1. zinc blende SiC, carbon-on-silicon antisite defect neighboring an oxygen atom occupying a carbon lattice site, 3C polytype, charge +1, C3v symmetry, local vibrational mode: the highest of 2, mostly of atoms other than the defect's C and O, in a phonon gap: RPBE at r2SCAN's lattice (remark: its lab check passed, but had no case like this) mode frequency (harmonic) 715 cm-1
2. Si(100)-(2×1), with one H on each dimer atom, band of the Hf-O stretch of O bonded to C and Hf (one mode per cell) at the reacting site after the step Si-H* + Hf(MeCp)2Me(OMe) → Si-Hf(MeCp)2(OMe)* + CH4, 1.2 nm² cell: rev-vdW-DF2 (remark: the product may have lower forms) harmonic normal-mode frequency 470 cm-1